DFT results

HSE06 on r2SCAN geometries predicts that an O atom (bonded to 1 In, 1 Ga and 1 Zn; 3.21 Å from the defect) at an O vacancy (charge +2; the missing O was bonded to 3 In and 1 Ga; nearest metals In at 2.4 Å, In at 2.6 Å, Ga at 2.7 Å, In at 3.0 Å and Zn at 3.6 Å) in amorphous InGaZnO₄ with a low mass density of 4.75 g cm⁻³ (remark: such values missed their lab check; a learned potential made the glass; the structure isn't a minimum in HSE06; includes a lasting rearrangement of the glass) has a ¹⁷O quadrupole coupling constant (C_Q) of 5.35 MHz.